Simulation summary

r2SCAN+rVV10 gives interstitial Ga in Cd4SeS3 (space group Pmn21) (remark: may include the filling of a band) a binding energy of one added Ga atom of -2.27 eV.

r2SCAN+rVV10 predicts that the gallium interstitial in wurtzite cadmium telluride (remark: may include the filling of a band) has a binding energy of one added Ga atom of -1.97 eV.

r²SCAN predicts that the gallium interstitial in MAX-phase InZr2N has a binding energy of one added Ga atom of -1.78 eV, a volume that one added Ga atom takes up of 11.9 Å³ and a change of the cell's net moment with one Ga atom added of 0.00 μB.

r²SCAN predicts that the gallium interstitial in zinc-blende cadmium(II) sulfide (space group F-43m) has a binding energy of one added Ga atom of -2.86 eV, a volume that one added Ga atom takes up of 25.7 Å³ and a change of the cell's net moment with one Ga atom added of 0.00 μB.

r2SCAN+rVV10 predicts that the gallium interstitial in Sc3Sb2Te (space group Immm) has a binding energy of one added Ga atom of -2.75 eV, a volume that one added Ga atom takes up of 22.3 Å³ and a change of the cell's net moment with one Ga atom added of 0.00 μB.

r²SCAN predicts that the gallium interstitial in Ta2MgN4 (space group Cmcm) (remark: may include the filling of a band) has a binding energy of one added Ga atom of -2.43 eV.

r²SCAN gives the gallium interstitial in platinum monoboride (PtB) (space group R-3m) a binding energy of one added Ga atom of -0.98 eV, a volume that one added Ga atom takes up of 22.2 Å³ and a change of the cell's net moment with one Ga atom added of 0.00 μB.

r²SCAN predicts that the gallium interstitial in ZrHf5C4 (space group C2/m) has a binding energy of one added Ga atom of -1.12 eV, a volume that one added Ga atom takes up of 17.5 Å³ and a change of the cell's net moment with one Ga atom added of 0.00 μB.

r²SCAN gives a native gallium interstitial in Ti5Ga2N3 (space group R-3m) a binding energy of one added Ga atom of -1.52 eV, a volume that one added Ga atom takes up of 11.9 Å³ and a change of the cell's net moment with one Ga atom added of 0.00 μB.

r²SCAN gives interstitial Ga in Zr6C3O2 (space group C2/m) a binding energy of one added Ga atom of -2.12 eV, a volume that one added Ga atom takes up of 16.5 Å³ and a change of the cell's net moment with one Ga atom added of 0.00 μB.